First-principles data

[HSE06 hybrid DFT] near-interface O interstitial in Al2O3/Ge(001), 0.1 Å into the amorphous Al2O3 from interface 2, the lower (001) face of Ge against Al2O3, bonded to 1 Al + 2 Ge at charge 0, bonded to 2 Ge at charge -2 (remark: one site in one model; one charge is only metastable; includes a wider rearrangement of the stack; its rebonding leaves an atom further out short of a bond; the defect moves or rebonds away from this site; not converged with the cell's size; this method missed its lab check; includes rebonding): optical (vertical) transition level ε_opt(-1→0) above the valence band edge of Ge = -0.02 eV, E_relax after vertical transition (-1 → 0) = 1.92 eV, mass-weighted displacement ΔQ between charge states 0 and -1 = 28.2 amu^½ Å